Simulation summary

harmonic transition-state theory on optB88-vdW//rev-vdW-DF2 gives the reaction Zr(N(CH3)2)3(Cp)* → Zr(cyclo[CCHCHCHCH])(N(CH3)2)3* + H* on Si-terminated ZrSi2(021) (axes c < a < b) (remark: the same calculation in rev-vdW-DF2 missed its lab check on barriers) a log10 of the forward rate constant in s⁻¹ (200 °C) of 5.3, a log10 of the forward rate constant in s⁻¹ (300 °C) of 6.3, a log10 of the forward rate constant in s⁻¹ (400 °C) of 7.0, a log10 of the backward rate constant in s⁻¹ (300 °C, per site at unit coverages) of -1.1 and a log10 of the reaction probability per collision from the gas (300 °C) of -2.0.
harmonic transition-state theory on optB88-vdW//rev-vdW-DF2 predicts that the reaction Ru(tmm)(CO)3* + O* → Ru(CH2C(CH)CH2)(CO)3* + OH* on Ru(10-15) precovered with 8.9 O per nm² (1.69 nm² cell, tmm: trimethylenemethane) (remark: the same calculation in rev-vdW-DF2 missed its lab check on clean surfaces' barriers; the layer rearranges into a higher form than its reference, and a lower one may exist; an adsorbed state may be short-lived; the layer rearranges into a lower form than its reference; the layer has a lower arrangement that the search missed; the barrier may be far too high, as the path may not begin at the reactant's lowest pose; the search may have missed a lower arrangement of the layer; may be too fast, as any rise to the separated fragments isn't counted) has a log10 of the forward rate constant in s⁻¹ (200 °C, per site at unit coverages) of -3.1, a log10 of the forward rate constant in s⁻¹ (300 °C, per site at unit coverages) of -0.2 and a log10 of the forward rate constant in s⁻¹ (400 °C, per site at unit coverages) of 1.9.
harmonic transition-state theory on optB88-vdW//rev-vdW-DF2 predicts that the reaction SiH3CH3* → SiH2CH3* + H* on Si-terminated CoSi2(111) precovered with 3.4 (EtCp) per nm² (1.49 nm² cell) (remark: the same calculation in rev-vdW-DF2 missed its lab check on clean surfaces' barriers; the layer has a lower arrangement that the search missed; the barrier may be too high, as the path starts above the reactants' lowest state) has a log10 of the forward rate constant in s⁻¹ (200 °C) of -3.1, a log10 of the forward rate constant in s⁻¹ (300 °C) of -0.6, a log10 of the forward rate constant in s⁻¹ (400 °C) of 1.1 and a log10 of the reaction probability per collision from the gas (300 °C, if the layer doesn't block it) of -12.0.
harmonic transition-state theory on r2SCAN+rVV10//rev-vdW-DF2 predicts that the CH2C(O)O* + O* → CHC(O)O* + OH* step on the (100) surface of Ir (remark: the same calculation in rev-vdW-DF2 missed its lab check on barriers) has a log10 of the forward rate constant in s⁻¹ (200 °C, per site at unit coverages) of 1.1, a log10 of the forward rate constant in s⁻¹ (300 °C, per site at unit coverages) of 3.1, a log10 of the forward rate constant in s⁻¹ (400 °C, per site at unit coverages) of 4.6 and a log10 of the backward rate constant in s⁻¹ (300 °C, per site at unit coverages) of 0.4.
harmonic transition-state theory on RPBE//rev-vdW-DF2 predicts that the decomposition of chemisorbed or physisorbed CH3CH2CHC to surface-bound CH3CHCHC and H on Al/Ru-terminated RuAl(110) has a log10 of the forward rate constant in s⁻¹ (200 °C) of 4.8, a log10 of the forward rate constant in s⁻¹ (300 °C) of 6.1, a log10 of the forward rate constant in s⁻¹ (400 °C) of 7.0 and a log10 of the backward rate constant in s⁻¹ (300 °C, per site at unit coverages) of 4.7.
harmonic transition-state theory on optB88-vdW//rev-vdW-DF2 gives the reaction AlCpI2* → AlI2* + (Cp)* on Al/Ir-terminated IrAl(110) (remark: the same calculation in rev-vdW-DF2 missed its lab check on barriers; an adsorbate's ring lies on the surface, and has nearly left its metal; further bonds break past the saddle) a log10 of the forward rate constant in s⁻¹ (200 °C) of 6.2, a log10 of the forward rate constant in s⁻¹ (300 °C) of 7.5 and a log10 of the forward rate constant in s⁻¹ (400 °C) of 8.4.
harmonic transition-state theory on r2SCAN+rVV10//rev-vdW-DF2 gives cyclo[C(CHCHO)CHCHCHCH]_ads → cyclo[C(CHCH)CHCHCHCH]_ads + O_ads at the rhodium (100) surface (remark: the same calculation in rev-vdW-DF2 missed its lab check on barriers) a log10 of the forward rate constant in s⁻¹ (200 °C) of -1.4, a log10 of the forward rate constant in s⁻¹ (300 °C) of 1.1, a log10 of the forward rate constant in s⁻¹ (400 °C) of 2.8, a log10 of the backward rate constant in s⁻¹ (300 °C, per site at unit coverages) of -0.5 and a log10 of the reaction probability per collision from the gas (300 °C) of 0.0.
harmonic transition-state theory on rev-vdW-DF2 gives the reaction MeCpH* → (MeCp)* + H* on Si-terminated HfSi(210) (axes b < c < a) (MeCpH: 1-methylcyclopentadiene) (remark: this method missed its lab check on barriers; the saddle is mainly another motion than the bond's breaking) a log10 of the forward rate constant in s⁻¹ (200 °C) of 7.4, a log10 of the forward rate constant in s⁻¹ (300 °C) of 8.5, a log10 of the forward rate constant in s⁻¹ (400 °C) of 9.2, a log10 of the backward rate constant in s⁻¹ (300 °C, per site at unit coverages) of 2.0 and a log10 of the reaction probability per collision from the gas (300 °C) of -0.1.
harmonic transition-state theory on optB88-vdW//rev-vdW-DF2 gives the splitting of surface-bound SiCl2N(CH3)2 into surface-bound SiClN(CH3)2 and one chlorine adatom on the nickel/silicon-terminated (010) face of NiSi (b the shortest axis, c the longest) (remark: the same calculation in rev-vdW-DF2 missed its lab check on barriers; the barrier may be too low, as DFT didn't follow the whole path) a log10 of the forward rate constant in s⁻¹ (200 °C) of 9.6, a log10 of the forward rate constant in s⁻¹ (300 °C) of 10.1, a log10 of the forward rate constant in s⁻¹ (400 °C) of 10.4 and a log10 of the backward rate constant in s⁻¹ (300 °C, per site at unit coverages) of 3.2.
harmonic transition-state theory on rev-vdW-DF2 gives H2O* dissociation to OH* + H* on the (110) face of Al-terminated D0₂₃ (ZrAl3-type) ZrAl3 (remark: this method missed its lab check on barriers) a log10 of the forward rate constant in s⁻¹ (200 °C) of 9.7, a log10 of the forward rate constant in s⁻¹ (300 °C) of 10.1, a log10 of the forward rate constant in s⁻¹ (400 °C) of 10.5, a log10 of the backward rate constant in s⁻¹ (300 °C, per site at unit coverages) of -1.8 and a log10 of the reaction probability per collision from the gas (300 °C) of -0.5.
harmonic transition-state theory on optB88-vdW//rev-vdW-DF2 predicts that the surface reaction CH3CHCH3* → CH3CCH3* + H* over η2-CuAl(001) (Al/Cu termination, b < c < a setting) (remark: the same calculation in rev-vdW-DF2 missed its lab check on barriers) has a log10 of the forward rate constant in s⁻¹ (200 °C) of -1.1, a log10 of the forward rate constant in s⁻¹ (300 °C) of 1.5, a log10 of the forward rate constant in s⁻¹ (400 °C) of 3.3 and a log10 of the backward rate constant in s⁻¹ (300 °C, per site at unit coverages) of 5.9.
harmonic transition-state theory on rev-vdW-DF2 predicts that the reaction Si2Cl6* → SiCl2SiCl3* + Cl* on Si-terminated PtSi(011) (axes b < a < c) precovered with 3.8 CH2CHCH2 per nm² (1.58 nm² surface supercell) (remark: this method missed its lab check on clean surfaces' barriers; the barrier may be too high, as the path starts above the reactants' lowest state; the barrier may be too low, as DFT didn't follow the whole path; may be too fast, as any rise to the separated fragments isn't counted) has a log10 of the forward rate constant in s⁻¹ (200 °C) of 0.4, a log10 of the forward rate constant in s⁻¹ (300 °C) of 2.6, a log10 of the forward rate constant in s⁻¹ (400 °C) of 4.2 and a log10 of the reaction probability per collision from the gas (300 °C, if the layer doesn't block it) of -9.5.